- bixbyite scandium sesquioxide, pair made of a nitrogen dopant on an oxygen site and an oxygen vacancy (N_O–V_O), charge +1, atom: Sc with 1 N at 1.99 Å and 4 O at 2.02 to 2.14 Å, 2.0 Å from the defect: r2SCAN ΔSCF (remark: such values missed their lab check, which had only other elements) Sc 2p BE shift referenced to the same crystallographic site in the pristine host -0.82 eV, ΔEB(Sc 2p) relative to the perfect-crystal Sc site average -0.85 eV, Sc 2p initial-state CLS vs. the equivalent site in defect-free bulk -0.58 eV, final-state contribution to the Sc 2p core-level shift relative to the same site in the perfect crystal -0.24 eV